Computed values

* amorphous SiO2 with 4.1 OH per nm², RuO4 adsorbed on a full inhibitor layer of butyltrihydroxysilane (bound by Si(nBu)(OH)3 + H* → SiC4H11O2* + H2O; 2.8 per nm²), less one molecule per cell,, 1.45 nm² cell: transition-state theory on r2SCAN+rVV10 (remark: not checked against measurements; one patch of a glass that a learned potential made; the slab has a lower form; with estimated vibrations) k_B T² d ln k_des/dT for molecular desorption at 250 °C 0.62 eV, log10 of the frequency factor for molecular desorption in s⁻¹ at 250 °C 15.4, decadic logarithm of the molecular desorption rate constant in s⁻¹ at 150 °C 7.9, decadic logarithm of the molecular desorption rate constant in s⁻¹ at 250 °C 9.4, decadic logarithm of the molecular desorption rate constant in s⁻¹ at 350 °C 10.3
* clean W(110) surface, bis(ethylbenzene)molybdenum adsorbed on a full inhibitor layer of bis(dimethylamino)dimethylsilane (bound by SiMe2(NMe2)2 → SiC4H12N* + C2H6N*; 1.3 per nm²), 1.48 nm² surface unit cell: transition-state theory on optB88-vdW//r2SCAN+rVV10 (remark: not checked against measurements; a structure isn't fully relaxed; with estimated vibrations) k_B T² d ln k_des/dT for molecular desorption at 250 °C 0.87 eV, decadic logarithm of the molecular desorption rate constant in s⁻¹ at 150 °C 8.1, decadic logarithm of the molecular desorption rate constant in s⁻¹ at 250 °C 10.1, decadic logarithm of the molecular desorption rate constant in s⁻¹ at 350 °C 11.4
* non-crystalline HfO2 with 6.7 surface OH groups per square nanometer, tetrakis(dimethylamido)hafnium adsorbed on a full inhibitor layer of trimethoxy(propyl)silane (bound by Si(nPr)(OMe)3 + H* → SiC5H13O2* + CH4O; 2.5 per nm²), less one molecule per cell,, 1.19 nm² surface unit cell: transition-state theory on HSE06-D3(BJ)//r2SCAN+rVV10 (remark: not checked against measurements; one patch of a glass that a learned potential made; with estimated vibrations) k_B T² d ln k_des/dT for molecular desorption at 250 °C 0.90 eV, decadic logarithm of the molecular desorption rate constant in s⁻¹ at 150 °C 8.3, decadic logarithm of the molecular desorption rate constant in s⁻¹ at 250 °C 10.4, decadic logarithm of the molecular desorption rate constant in s⁻¹ at 350 °C 11.8
* amorphous Si3N4 surface with 4.3 NH2 nm⁻² and 4.3 NH nm⁻², (ethylcyclopentadienyl)(pyrrolyl)ruthenium adsorbed, 1.16 nm² surface unit cell: transition-state theory on optB88-vdW//r2SCAN+rVV10 (remark: not checked against measurements; one patch of a glass that a learned potential made; the slab has a lower form) k_B T² d ln k_des/dT for molecular desorption at 250 °C 1.00 eV, decadic logarithm of the molecular desorption rate constant in s⁻¹ at 150 °C 5.9, decadic logarithm of the molecular desorption rate constant in s⁻¹ at 250 °C 8.2, decadic logarithm of the molecular desorption rate constant in s⁻¹ at 350 °C 9.8, decadic logarithm of the molecular desorption rate constant in s⁻¹ at 450 °C 10.9
* non-crystalline Al2O3 with 7.2 surface OH groups per square nanometer, MoCl5 adsorbed on a full inhibitor layer of (dimethylamino)dimethyl(octyl)silane (bound by SiMe2(nOct)(NMe2) + H* → SiC10H23* + C2H7N; 2.7 per nm²), 1.11 nm² surface unit cell: transition-state theory on rev-vdW-DF2//r2SCAN+rVV10 (remark: not checked against measurements; energies may be too low, as the slab itself rearranged; one patch of a glass that a learned potential made; the slab has a lower form; with estimated vibrations) k_B T² d ln k_des/dT for molecular desorption at 400 °C 0.60 eV